DFT results

Within harmonic transition-state theory on optB88-vdW//rev-vdW-DF2, the reaction CHNH2* → NH2* + CH* on Pt(111) (remark: the same calculation in rev-vdW-DF2 missed its lab check on barriers) is found to have a log10 of the forward rate coefficient in s⁻¹ at 200 °C of 1.4, a log10 of the forward rate coefficient in s⁻¹ at 300 °C of 3.6, a log10 of the forward rate coefficient in s⁻¹ at 400 °C of 5.2 and a log10 of the reverse reaction rate per site in s⁻¹ at unit coverages and 300 °C of 2.5.

Within transition-state theory on r²SCAN+rVV10, the reaction Ru(EtCp)2 → C14H17Ru* + H* (by C-H scission; Ru(EtCp)2 = bis(ethylcyclopentadienyl)ruthenium) at a full inhibitor layer of 1,2-ethanedithiol (bound by ethanedithiol → C2H5S2* + ½ H2; 3.2 per nm²), less one molecule per cell, on bare Ru(0001) (1.57 nm² cell, gas at 10 Pa) (remark: not checked against measurements; assumes that the H is carried off; with estimated vibrations) is found to have a lg(r$_{net}$ / s⁻¹) per site, competing pathways excluded, T = 150 °C of 4.2, a lg(r$_{net}$ / s⁻¹) per site, competing pathways excluded, T = 250 °C of 4.1 and a lg(r$_{net}$ / s⁻¹) per site, competing pathways excluded, T = 350 °C of 4.1.